DFT results

CH3CH2CH2CH on Ru(10-11) | rev-vdW-DF2 (remark: some starts fell apart, so it may be short-lived) | net Bader charge of the adsorbate -0.37 e | ΔΦ (after minus before adsorption) at one adsorbate per 0.93 nm² -0.57 eV | maximum harmonic vibrational wavenumber of the adsorbate 3005 1/cm
MoF4 adsorbed on Mo(110) precovered with 23.2 B per nm², 1.12 nm² cell | rev-vdW-DF2 (remark: an adsorbed state may be short-lived; a ligand has nearly left the adsorbed molecule) | net Bader charge of the adsorbate -0.38 e | change in surface work function after adsorption 0.84 eV | maximum harmonic vibrational wavenumber of the adsorbate 644 1/cm